Calculations on MgCdZnO₃ [P3m1, no. 156] with DFT-PBE (remark: without LO-TO splitting) yield a top optical phonon of 507 cm-1.
Calculations on rock-salt sodium hydride (110) (thickness t = 5.1 Å) with DFT-PBE yield an ionization energy of 3.87 eV.